DFT results

| compound | symmetry | method | result |
|---|---|---|---|
| GdTiO3Cl | No. 12 | r²SCAN | Gd 5d orbital occupancy per atom 1.2; gadolinium 5d band centre (filled states only, valence band top at zero) -2.28 eV; Gd 4f orbital occupancy per atom 7.1; gadolinium 4f band centre (filled states only, valence band top at zero) -2.15 eV; Ti 3d orbital occupancy per atom 1.9; titanium 3d band centre (filled states only, valence band top at zero) -2.70 eV |
| NaMnO4 | No. 14 | r²SCAN | Mn 3d orbital occupancy per atom 4.7; manganese 3d band centre (filled states only, valence band top at zero) -4.17 eV; O 2p orbital occupancy per atom 4.6; oxygen 2p band centre (filled states only, valence band top at zero) -1.98 eV |
| Ni4Ge3Te | Pmm2 | r²SCAN | Ni 3d orbital occupancy per atom 8.9; mean energy of the filled nickel 3d states measured from the Fermi level -2.36 eV; Ge 4s orbital occupancy per atom 1.6; mean energy of the filled germanium 4s states measured from the Fermi level -8.89 eV; Ge 4p orbital occupancy per atom 2.8; mean energy of the filled germanium 4p states measured from the Fermi level -3.71 eV |
| C20H20AsF6O4S8 | No. 2 | r2SCAN+rVV10 | As 4p orbital occupancy per atom 0.9; mean energy of the filled arsenic 4p states measured from the Fermi level -9.53 eV; O 2p orbital occupancy per atom 4.0; mean energy of the filled oxygen 2p states measured from the Fermi level -6.53 eV; S 3p orbital occupancy per atom 3.7; mean energy of the filled sulfur 3p states measured from the Fermi level -5.50 eV |
| TiGaGe | No. 63 | r²SCAN | Ti 3d orbital occupancy per atom 3.0; mean energy of the filled titanium 3d states measured from the Fermi level -1.80 eV; Ga 4s orbital occupancy per atom 1.1; mean energy of the filled gallium 4s states measured from the Fermi level -6.39 eV; Ga 4p orbital occupancy per atom 2.2; mean energy of the filled gallium 4p states measured from the Fermi level -3.81 eV |
| C7H7N13O7 | P-1 | r2SCAN+rVV10 | N 2p orbital occupancy per atom 3.0; nitrogen 2p band centre (filled states only, valence band top at zero) -5.38 eV |
| Hf2TaRu5Si2 | No. 127 | r²SCAN | Si 3p orbital occupancy per atom 2.7; mean energy of the filled silicon 3p states measured from the Fermi level -5.01 eV |
| SrBiInCl6 | No. 163 | r2SCAN+rVV10 | Bi 6s orbital occupancy per atom 2.0; bismuth 6s band centre (filled states only, valence band top at zero) -9.85 eV; Bi 6p orbital occupancy per atom 1.8; In 5s orbital occupancy per atom 1.9; indium 5s band centre (filled states only, valence band top at zero) -1.84 eV; In 5p orbital occupancy per atom 0.7 |
| C9H18B10 | No. 2 | r2SCAN+rVV10 | C 2p orbital occupancy per atom 3.1; carbon 2p band centre (filled states only, valence band top at zero) -5.23 eV; H 1s orbital occupancy per atom 0.8; hydrogen 1s band centre (filled states only, valence band top at zero) -4.63 eV; B 2p orbital occupancy per atom 2.3; boron 2p band centre (filled states only, valence band top at zero) -4.48 eV |
| Pd6AuGa2 | No. 69 | r²SCAN | Ga 4p orbital occupancy per atom 2.0; mean energy of the filled gallium 4p states measured from the Fermi level -4.20 eV |
| C7H8O4 | No. 14 | r2SCAN+rVV10 | C 2p orbital occupancy per atom 2.7; carbon 2p band centre (filled states only, valence band top at zero) -3.87 eV; H 1s orbital occupancy per atom 0.8; hydrogen 1s band centre (filled states only, valence band top at zero) -4.07 eV; O 2p orbital occupancy per atom 4.3; oxygen 2p band centre (filled states only, valence band top at zero) -3.58 eV |
| Pd4In3Ga4 | Immm | r²SCAN | Ga 4s orbital occupancy per atom 1.2; mean energy of the filled gallium 4s states measured from the Fermi level -6.04 eV; Ga 4p orbital occupancy per atom 1.9; mean energy of the filled gallium 4p states measured from the Fermi level -3.67 eV |
| Tl2WCl6 | No. 139 | r2SCAN+U+rVV10 | Tl 6s orbital occupancy per atom 2.0; thallium 6s band centre (filled states only, valence band top at zero) -3.53 eV; Tl 6p orbital occupancy per atom 0.7; W 5d orbital occupancy per atom 4.2; Cl 3p orbital occupancy per atom 5.4; chlorine 3p band centre (filled states only, valence band top at zero) -2.69 eV |
| C4H10N8O6Sr | No. 2 | r2SCAN+rVV10 | C 2p orbital occupancy per atom 2.2; carbon 2p band centre (filled states only, valence band top at zero) -6.23 eV; O 2p orbital occupancy per atom 5.0; oxygen 2p band centre (filled states only, valence band top at zero) -4.16 eV; N 2p orbital occupancy per atom 3.2; nitrogen 2p band centre (filled states only, valence band top at zero) -4.97 eV |
| Sc2Cr2C3 | No. 12 | r²SCAN | Sc 3d orbital occupancy per atom 1.8; Cr 3d orbital occupancy per atom 5.0; mean energy of the filled chromium 3d states measured from the Fermi level -2.56 eV; C 2p orbital occupancy per atom 3.3; mean energy of the filled carbon 2p states measured from the Fermi level -3.43 eV |
| Rb2Zn(SeO3)2 | R-3m | r²SCAN | Rb 4p orbital occupancy per atom 6.0; rubidium 4p band centre (filled states only, valence band top at zero) -8.94 eV; Zn 3d orbital occupancy per atom 10; zinc 3d band centre (filled states only, valence band top at zero) -3.98 eV; Se 4p orbital occupancy per atom 2.2; selenium 4p band centre (filled states only, valence band top at zero) -4.43 eV |
| NpC | R-3m | r²SCAN | Np 6d orbital occupancy per atom 2.4; Np 5f orbital occupancy per atom 3.7; mean energy of the filled neptunium 5f states measured from the Fermi level -1.11 eV; C 2p orbital occupancy per atom 2.9; mean energy of the filled carbon 2p states measured from the Fermi level -1.93 eV |
| RbPbCuF6 | Imma | r2SCAN+U | Rb 4p orbital occupancy per atom 6.0; rubidium 4p band centre (filled states only, valence band top at zero) -8.27 eV; Pb 6s orbital occupancy per atom 1.9; lead 6s band centre (filled states only, valence band top at zero) -4.59 eV; Pb 6p orbital occupancy per atom 0.6; lead 6p band centre (filled states only, valence band top at zero) -3.46 eV |
| Sr4MnPdO8 | No. 65 | r2SCAN+U | Mn 3d orbital occupancy per atom 4.8; mean energy of the filled manganese 3d states measured from the Fermi level -3.99 eV; Pd 4d orbital occupancy per atom 7.8; mean energy of the filled palladium 4d states measured from the Fermi level -3.99 eV; O 2p orbital occupancy per atom 5.1; mean energy of the filled oxygen 2p states measured from the Fermi level -2.04 eV |
| K5Np2F12 | P-1 | r2SCAN+U | K 3p orbital occupancy per atom 6.0; mean energy of the filled potassium 3p states measured from the Fermi level -13.96 eV; Np 6d orbital occupancy per atom 1.0; mean energy of the filled neptunium 6d states measured from the Fermi level -6.21 eV; Np 5f orbital occupancy per atom 3.8; mean energy of the filled neptunium 5f states measured from the Fermi level -1.50 eV |
| TiPd2Cu2 | C2/m | r²SCAN | Ti 3d orbital occupancy per atom 2.8; mean energy of the filled titanium 3d states measured from the Fermi level -2.29 eV; Pd 4d orbital occupancy per atom 9.3; mean energy of the filled palladium 4d states measured from the Fermi level -3.42 eV; Cu 3d orbital occupancy per atom 9.7; mean energy of the filled copper 3d states measured from the Fermi level -2.81 eV |
| C16H36Ag2N4O5 | C2 | r2SCAN+rVV10 | N 2p orbital occupancy per atom 4.1; nitrogen 2p band centre (filled states only, valence band top at zero) -5.56 eV; H 1s orbital occupancy per atom 0.6; hydrogen 1s band centre (filled states only, valence band top at zero) -5.80 eV |
| PdPtAuAl | P4mm | r²SCAN | Al 3p orbital occupancy per atom 2.2; mean energy of the filled aluminum 3p states measured from the Fermi level -4.86 eV |
| Ca3La2Ag9 | No. 21 | r²SCAN | La 5d orbital occupancy per atom 2.4; mean energy of the filled lanthanum 5d states measured from the Fermi level -1.95 eV; La 4f orbital occupancy per atom 0.1; mean energy of the filled lanthanum 4f states measured from the Fermi level -1.61 eV; Ag 4d orbital occupancy per atom 9.8; mean energy of the filled silver 4d states measured from the Fermi level -5.05 eV |
| W3MoTe6Se2 | No. 187 | r2SCAN+rVV10 | Te 5p orbital occupancy per atom 4.1; tellurium 5p band centre (filled states only, valence band top at zero) -3.33 eV; Se 4p orbital occupancy per atom 4.2; selenium 4p band centre (filled states only, valence band top at zero) -3.87 eV |
| La6Mg23P | Fm-3m | r²SCAN | La 5d orbital occupancy per atom 2.8; mean energy of the filled lanthanum 5d states measured from the Fermi level -1.34 eV; La 4f orbital occupancy per atom 0.1; mean energy of the filled lanthanum 4f states measured from the Fermi level -1.12 eV; P 3p orbital occupancy per atom 3.7; mean energy of the filled phosphorus 3p states measured from the Fermi level -2.63 eV |
| KZnPO4 | Pna21 | r²SCAN | O 2p orbital occupancy per atom 5.2; oxygen 2p band centre (filled states only, valence band top at zero) -2.54 eV |
| Yb2CdPb | No. 225 | r²SCAN | Pb 6s orbital occupancy per atom 1.4; mean energy of the filled lead 6s states measured from the Fermi level -9.15 eV; Pb 6p orbital occupancy per atom 3.0; mean energy of the filled lead 6p states measured from the Fermi level -2.31 eV |
| Ca8RhBi2 | C2/m | r²SCAN | Rh 4d orbital occupancy per atom 9.0; mean energy of the filled rhodium 4d states measured from the Fermi level -1.87 eV; Bi 6s orbital occupancy per atom 1.9; mean energy of the filled bismuth 6s states measured from the Fermi level -11.21 eV; Bi 6p orbital occupancy per atom 4.9; mean energy of the filled bismuth 6p states measured from the Fermi level -2.75 eV |
| C13H11Cl2N | No. 2 | r2SCAN+rVV10 | Cl 3p orbital occupancy per atom 5.1; chlorine 3p band centre (filled states only, valence band top at zero) -3.17 eV |
| Rb4CaMn3F12 | No. 229 | r2SCAN+U | Rb 4p orbital occupancy per atom 6.0; rubidium 4p band centre (filled states only, valence band top at zero) -9.72 eV; Mn 3d orbital occupancy per atom 5.1; manganese 3d band centre (filled states only, valence band top at zero) -1.70 eV; F 2p orbital occupancy per atom 5.8; fluorine 2p band centre (filled states only, valence band top at zero) -4.00 eV |
| SrIrPtAl5 | No. 44 | r²SCAN | Ir 5d orbital occupancy per atom 8.3; mean energy of the filled iridium 5d states measured from the Fermi level -3.21 eV; Pt 5d orbital occupancy per atom 9.1; mean energy of the filled platinum 5d states measured from the Fermi level -4.38 eV; Al 3p orbital occupancy per atom 2.2; mean energy of the filled aluminum 3p states measured from the Fermi level -3.44 eV |